We ran r2SCAN+rVV10 on a surface N atom (bonded to 4 Ta, and to Zn of the adsorbate; 0.2 Å above the adsorbate-free surface's top heavy atom) beside intact adsorbed ZnEt2 on bare cubic TaN(100), distorted (coverage 0.65 per nm²) (remark: the thin slab distorts; the surface is metastable, as it has a lower form) and found that its smallest bond length d(N–Ta) is 2.13 angstrom, its longest N-Ta bond distance is 2.28 angstrom and its interatomic distance of the N-Zn bond (substrate to adsorbate) is 2.07 angstrom.